Computed values

We ran DD-PBE0 on HSE06 geometries on the (N_O + Va_In) complex in monoclinic IGZO (space group P2/m) (Ga and Zn ordered in rows, charge -1, spin 1/2, on the In site with 6 O at a mean 2.19 Å and the O site with 1 Ga and 3 In at a mean 2.15 Å, about C1 symmetry) (remark: this charge is never the stable one) and found that its total spin population on the Ga atoms is 0.00 electrons, its total spin population on the In atoms is 0.01 electrons, its total spin population on the N atoms is 0.70 electrons, its total spin population on the O atoms is 0.30 electrons and its total spin population on the Zn atoms is 0.00 electrons.
When a Si dangling bond (backed by three C) with added SH near the interface of Al2O3 on 4H-SiC(0001) (0.9 Å into the 4H-SiC from interface 1, the Si face, (0001), of 4H-SiC against Al2O3) is calculated with HISS (remark: one site in one model; the site was built around H, so may be tight; a lower structure may be missing; the passivant also bonds to other atoms; a nearby site is lower; a lower state of another sort isn't counted; its depth differs with its charge; not checked against measurements), the passivation reaction energy (negative if exothermic) exchanging atoms with orthorhombic S8 and H2 molecules (Fermi level at mid-gap of 4H-SiC) is -0.02 eV and the ΔEr of passivation by H₂S releasing 1/2 H₂ (ΔEr < 0 exothermic), EF = midgap of 4H-SiC is 0.48 eV.
When the (C_O + Ge_Al) complex in α-alumina (space group R3̄c) (charge 0, spin 1/2, about C1 symmetry, nucleus: Ge with 1 C at 1.83 Å and 5 O at 1.88 to 2.09 Å, part of the defect, 1.83 Å from the atom with the most spin) is calculated with HSE06 hybrid DFT, the ⁷³Ge quadrupolar coupling constant is 81.9 MHz, the asymmetry parameter of the electric-field-gradient (EFG) tensor is 0.22, the spin-up minus spin-down electron count in the atom's Voronoi cell is 0.011 electrons, the s-orbital spin population in the atom's PAW sphere is -0.008 electrons, the spin-up minus spin-down p occupation in the atom's PAW sphere is -0.001 electrons and the Nd↑ − Nd↓ in the atom's PAW sphere is 0.009 electrons.
When the (Al_Si + Hᵢ) complex in β-silicon nitride (overall spin moment 1 μB when the defect charge is -1, 0 μB when it is -2) is calculated with HSE06 + one-dimensional multiphonon theory (remark: one charge is never the lowest (negative U); it has rearranged away from the named sites; the pair isn't bound at some charges; one vibration describes it poorly; depends on where the coupling is taken; such values missed their lab check badly, and real capture can be far faster), the direct NMP electron capture cross section, 300 K, charge state -1 is 8.8e-20 cm², the direct NMP electron capture cross section, 150 K, charge state -1 is 1.1e-20 cm², the direct NMP electron capture cross section, 450 K, charge state -1 is 2.9e-19 cm², the electron trapping coefficient at room temperature via direct multiphonon emission, trap charge state -1 prior to capture is 1.2e-12 cm³/s and the activation energy of the electron capture cross-section near 300 K, charge state -1 is 0.08 eV.
We ran r2SCAN ΔSCF on r2SCAN+rVV10 geometries on a C atom (bonded to N and 2 C; C-N 1.35 Å, C-C 1.40 to 1.41 Å) of intact adsorbed benzotriazole on bare TiO₂ anatase (101) surface (adsorbate coverage of 0.86 per nm²) (remark: not checked against measurements) and found that its core-level C 1s binding-energy shift (relative to C bonded to N and 2 C in gaseous benzotriazole, 1.36, 1.39 and 1.41 Å from its heavy neighbours) is -0.30 eV, its initial-state part of the C 1s shift (relative to C bonded to N and 2 C in gaseous benzotriazole, 1.36, 1.39 and 1.41 Å from its heavy neighbours) is 0.77 eV and its final-state (screening) part of the C 1s shift (relative to C bonded to N and 2 C in gaseous benzotriazole, 1.36, 1.39 and 1.41 Å from its heavy neighbours) is -1.07 eV.
When the nearest metal to an H on metal at an O vacancy holding two H (charge +2) in amorphous In-Ga-Zn oxide (In:Ga:Zn = 3:2:1) is calculated with HSE06 ΔSCF on r2SCAN geometries (remark: not checked against measurements; a learned potential made the glass; without the cell's charged background, about 0.2 eV higher per unit of positive charge), the Ga 2p core-level shift (CLS) averaged over 4 Ga sites and referenced to the mean Ga binding energy in the defect-free film is 0.23 eV, the lowest Ga 2p binding energy shift among 4 Ga sites with respect to the Ga average in the defect-free film is 0.06 eV and the Ga 2p chemical shift with respect to the average Ga 2p binding energy in the defect-free film, highest of 4 sites where that atom is gallium is 0.32 eV.
We ran PW6B95-D3(BJ)//ωB97X-D3(BJ) on the homogeneous gas reaction ReCl₅ + SiCl₃ → ReCl₄ + SiCl₄ (abstraction route) (remark: the same calculation in ωB97M-V missed its lab check on transition metals' reaction enthalpies; strong spin-orbit coupling is left out) and found that its ΔHr(T = 298 K) is -183.9 kJ mol⁻¹.
We ran BEEF-vdW on rev-vdW-DF2 geometries on an ordered monolayer of the phosphonic acid C2H7O3P (R-PO(OH)2 → RPO3H* + H*, R = ethyl, H* on a surface anion) on bare (101̄0) surface of GaN (3.04 molecules/nm², 1 per cell) (remark: not checked against measurements; protons moved, so the layer isn't quite the equation's product) and found that its ΔE_rxn per molecule (vs uncoated surface + gas, negative if favourable) is -4.96 eV.
We ran PBEsol ΔSCF on r2SCAN+rVV10 geometries on a Sb atom (in C8H24GeO2SbSi2; bonded to Ge and 2 Si) of the adsorbed product of the step O-Ge(OMe)3* + Sb(SiMe3)3 → O-Ge(OMe)2(Sb(SiMe3)2)* + SiMe3(OMe) (earlier: Ge(OMe)4 binds at O-H and loses OMe as MeOH) on α-cristobalite SiO₂(101) slab with single (Q3) silanols at a coverage of 4.9 nm⁻² (adsorbate coverage of 0.61 per nm²) (remark: its lab check passed, but had no case like this; its calibration, in a metal, may not carry over; the product may have lower forms; less sure, as electrons probably drifted into a level that the hole pulls down) and found that its Sb 3d5/2 core-level binding energy (CLBE, from the surface's pre-adsorption vacuum level, aligned to one measured peak) is 534.07 eV.
When antipolar orthorhombic (Pbca) ZrO2 with Er on 6.25% of the cation sites and compensating vacancies on 1.56% of the O sites (clamped to the polar phase's (001) plane at -2% biaxial strain, in its own lowest orientation, one quasi-random Zr30Er2O63 cell) is calculated with DFT-LDA (remark: not checked against measurements), the shortest pseudocubic lattice parameter is 4.930 Å, the intermediate-length cell edge in the pseudocubic setting is 5.115 Å and the longest pseudocubic lattice constant is 5.231 Å.
When the reaction of the OH⁻ anion with Si(OSiH₃)(OH)₂–OSiH₃ (model compound for SiO₂) that cleaves the Si–O linkage in water (extra explicit waters: 4, etchant: 1 M, mechanism: associative) is calculated with LC-ωPBE-D3(BJ)/SMD//B3LYP-D4 (remark: this method missed its lab check), the ΔG(separated reactants → reactant complex) at 25 °C is -20.5 kJ mol⁻¹, the ΔG at 25 °C from the separated reactants to the first transition state (Si–O bond formation with hydrogen transfer) is 49.4 kJ mol⁻¹, the Gibbs free energy change for forming the intermediate adduct from the separated reactants at 25 °C is 4.2 kJ mol⁻¹, the Gibbs energy at 25 °C of the second transition state, where the silicon–oxygen bond breaks, referenced to infinitely separated reactants is 30.5 kJ mol⁻¹ and the Gibbs free energy change from the separated reactants to the product complex at 25 °C is -10.9 kJ mol⁻¹.
When a Zn atom (bonded to 5 O at 1.92 to 2.27 Å) in amorphous In-Zn oxide (In:Zn = 2:1) (defect-free, quenched sample 4) is calculated with HSE06 on r2SCAN geometries (remark: such values missed their lab check; a learned potential made the glass), the ⁶⁷Zn quadrupole coupling C_Q (eQV_zz/h) is -25.7 MHz.
When a single W adatom at an A step (with a square microfacet) of Ag(111) is calculated with r2SCAN+rVV10 (remark: this method missed its lab check on metal adatoms; the adatom is metastable, as it's lower once it enters or rearranges the surface), the adatom binding energy at the foot of the step, relative to the free atom (negative if bound) is -3.277 eV.
We ran r2SCAN+rVV10 on an M-phase (P21/c) Hf₀.₅Zr₀.₅O₂ (010) film with 5 layers of metal ions and vacuum on both sides (alternately stacked hafnium and zirconium planes, uncoated) (remark: not checked against measurements; the k-mesh can miss a band edge) and found that its E_vac − E_CBM(bulk) averaged over both faces is 3.87 eV.
We ran r2SCAN+rVV10 with HSE06 band edges on interstitial Mn in 2H-MoSe2 (space group P63/mmc) (remark: a lower state may be missing) and found that its zero-phonon transition energy for hole capture by the q = +1 defect is 0.94 eV, its Franck–Condon shift for hole capture at charge +1 is 0.03 eV and its full width at half maximum of the emission band at room temperature for hole capture at charge +1 is 0.10 eV.
When Ir(C₂H₄)₂(acetylacetonate) adsorbed on the Ir(111) surface pre-covered by 11.2 Al atoms per nm² (1.61 nm² cell, acac: acetylacetonate) is calculated with RPBE//rev-vdW-DF2 (remark: the same calculation in rev-vdW-DF2 missed its lab check on clean surfaces; the surface itself rearranges; an adsorbed state may be short-lived; the search may have missed a lower arrangement of the layer), the adsorption energy E_ads (negative = bound) is -1.29 eV.
When an orthorhombic (Pca2_1) Hf₀.₅Zr₀.₅O₂(001) ferroelectric capacitor with Ti-terminated TiN(111) electrodes at zero bias (8 cation planes thick, ordered alloy, rock-salt TiN strained to fit the film, abrupt single-domain model, polarization counted from cubic fluorite, polarized from bottom to top, with one added O atom between cation planes 2 and 3 from the bottom, one per 79 Å², neutral cell) is calculated with r2SCAN+rVV10 (remark: not checked against measurements; the film became distorted at an interface), the added-O formation energy with O₂ at 0 K as reference, no corrections is -3.08 eV, the electrons transferred from defect to bottom-electrode atoms (Bader) is -0.12, the electrons transferred from defect to top-electrode atoms (Bader) is -0.04 and the Bader charge of the added O is -1.26 e.
We ran HSE06 hybrid DFT on the (Be_Ga + Sn_Ga) complex in monoclinic gallium oxide (charge +1, spin 1/2, on the Ga site with 4 O at a mean 1.84 Å and the Ga site with 6 O at a mean 2.00 Å, about Cs symmetry, nucleus: Ga with 6 O at 1.94 to 2.09 Å, 4.18 Å from the atom with the most spin, mean of 2 alike) and found that its CQ(⁶⁹Ga) is 9.81 MHz, its asymmetry parameter of the electric-field-gradient (EFG) tensor is 0.35 and its spin-up minus spin-down electron count in the atom's Voronoi cell is 0.000 electrons.
We ran r2SCAN+rVV10 on r2SCAN geometries on an extra Mo atom in amorphous SiO2 of ordinary density, built by bond switching (charge +1, Fermi level at mid-gap, mean over cells' lowest sites) (remark: not checked against measurements; the glass is a bond-switching model) and found that its solution energy with bulk molybdenum as the reference state is 4.13 eV and its formation energy with μ_Mo set to the energy of an isolated Mo atom is -1.85 eV.
When the reactant-side complex (gas-phase ligand exchange, Nb(CH₃)₃Cl₂ + BH₃ → NbH(CH₃)₂Cl₂ + BH₂CH₃) (multiplicity = 1) is calculated with PW6B95-D3(BJ)//ωB97X-D3(BJ) (remark: not checked against measurements), the ΔH_298 with respect to the isolated reactants is -96.3 kJ mol⁻¹.
We ran PBEsol on HSE06 geometries on Cu on Si's site in 3C-SiC (space group F-43m) (3C polytype, charge -2, spin 1/2, about C1 symmetry, nucleus: C with 4 Si at 1.87 to 1.91 Å, 4.76 Å from the atom with the most spin, the higher in isotropic coupling's size of 2 such) and found that its isotropic HFCC for ¹³C is 8.66 MHz, its dipolar ¹³C hyperfine coupling constant T (A∥ = a_iso + 2T) is 2.14 MHz and its spin-up minus spin-down electron count in the atom's Voronoi cell is 0.020 electrons.
We ran r2SCAN+rVV10 on polar orthorhombic (Pca21) HfO₂ with Mg on 6.25% of the cation sites and Mo on 6.25% of the cation sites (unstressed, one Hf₂₈Mg₂Mo₂O₆₄ SQS, uniform polarization inversion, SA-type oxygen displacement across the cation planes, Pbcm structure on the path) (remark: not checked against measurements) and found that its polarization switching barrier is 143.6 meV per formula unit, its energy of the polarization-reversed state with respect to the starting state, for a fixed dopant arrangement is 3.4 meV per formula unit and its spontaneous polarisation along c, taken as half the switched charge is 69.0 μC/cm².
We ran PBEsol on r2SCAN geometries on Mo_Zr in cubic zirconium carbide (space group Fm3̄m) (chemical-potential range limited by precipitation of the pure elements or by vacancies forming spontaneously, without other compounds as competing phases) (remark: not checked against measurements) and found that its solution energy of Mo under Zr-rich conditions, relative to bulk Mo is 0.95 eV and its solution energy of Mo under C-rich conditions, relative to bulk Mo is -0.02 eV.
We ran r2SCAN+rVV10 on the reaction Sr-O + H2 → Sr-H + H-O of one molecule with one Sr-O bond in amorphous SrTiO3 (at one 2.36 Å bond picked as typical, with the attacked Sr bonded to 8 O, and the leaving O to 1 Ti and 3 Sr at angles of 102°, 110° and 118° to the bond) (remark: barely checked against measurements; a learned potential made the glass; other bonds change too; probably about 0.2 eV too low, to judge by coupled cluster on molecules; the search is unsure in glasses with a metal; reducing the cations instead may be far more favourable; the attacked bond doesn't fully break) and found that its energy of the activated complex relative to the free gas and the bare glass is 1.71 eV.
When a C atom (in C12H29N3Ta; bonded to N and 3 C) of the adsorbed product of the step O-H* + Ta(NtBu)(NEt2)3 → O-Ta(NtBu)(NEt2)2* + HNEt2 on hydroxylated hexagonal La2O3(0001), with 10.0 OH per nm² (coverage 0.83 per nm²) is calculated with PBEsol ΔSCF on r2SCAN+rVV10 geometries (remark: its lab check passed, but had no case like this; one of several forms of this termination; the surface is metastable, as it has a lower form; the product may have lower forms; a little less sure, as it converged slowly), the C 1s core-level binding energy (CLBE, from the surface's pre-adsorption vacuum level, aligned to one measured peak) is 289.49 eV.
When Mn-doped InAs (F-43m, 5.6×10²⁰ cm⁻³, 3.12% of In sites substituted) (ordered neutral dopants, r2SCAN+rVV10 lattice parameters of the pristine host, spin-orbit coupling neglected) is calculated with r2SCAN meta-GGA (remark: not checked against measurements), the supercell magnetic moment per dopant atom is 4.06 μ_B, the local spin moment m_Mn is 4.15 μ_B and the magnetic moment on the nearest neighbors of Mn is -0.18 μ_B.
We ran RPBE//rev-vdW-DF2 on dissociation of adsorbed SiH₃Cl into SiH₂Cl* and H* on Si-terminated MoSi₂(112) (tetragonal phase) bearing 2.4 (CH₃)₃CN per nm² (surface cell area 1.65 nm²) (remark: not checked against measurements) and found that its reaction energy for separately adsorbed reactants and products is -0.37 eV.
When the gas-phase reaction SiH(CH₃)(NH₂)₂ + NH₃ → SiH(NH₂)₃ + CH₄ is calculated with transition-state theory with Eckart tunneling on PW6B95-D3(BJ)//ωB97X-D3(BJ) (remark: the same calculation in ωB97M-V missed its lab check on rates), the decadic logarithm of the reaction rate constant in cm³ per molecule per second at 100 °C in the high-pressure limit is -37.5, the decadic logarithm of the reaction rate constant in cm³ per molecule per second at 200 °C in the high-pressure limit is -32.8, the decadic logarithm of the reaction rate constant in cm³ per molecule per second at 300 °C in the high-pressure limit is -29.6 and the decadic logarithm of the reaction rate constant in cm³ per molecule per second at 400 °C in the high-pressure limit is -27.3.
We ran optB86b-vdW on r2SCAN geometries on Feᵢ diffusion in hexagonal molybdenum phosphide (space group P6̄m2) and found that its μ(Fe) in the lowest-energy state is 0 μ_B.
When those unreacted Si-H bonds that were held in place (14 per cell) around the step H* + H* → H2(g) (with one atom from each of two neighbouring top atoms that aren't dimerised (SiH-H and GeH-H); each site atom also has an outer H) on hydrogen-terminated Si(001) 2×1 surface (cell area 2.4 nm²) is calculated with finite-field PBEsol (remark: not checked against measurements; the product may have lower forms; each bond is taken as a local mode), the total IR intensity of their stretching modes after the reaction step (electric field normal to the surface) is 186 km/mol.
We ran LDA on r2SCAN+rVV10 geometries on ferroelectric orthorhombic (Pca2_1) Hf₀.₅Zr₀.₅O₂(001) sandwiched between RuAl(110) electrodes under short-circuit conditions (8 cation planes thick, ordered alloy, CsCl-type RuAl strained to fit the film, abrupt single-domain model, polarization counted from cubic fluorite, with 1/2 N added for each outermost cation at its top interface) (remark: not checked against measurements) and found that its ΦBn(P↑) − ΦBn(P↓), averaged over both interfaces is -0.20 eV and its net energy change on reversing the polarization from down to up is -0.33 J/m².
When Zn diffusion via vacancies in cubic ruthenium monosilicide (space group Pm3̄m) (substitutional on the Ru site, paired with V_Ru) is calculated with optB86b-vdW on r2SCAN geometries (remark: not checked against measurements; an upper bound; activation energies built on it missed their lab check), the migration barrier in all three dimensions is 3.49 eV and the highest saddle-point energy for solute jumps, relative to the most stable solute–vacancy pair is 1.09 eV.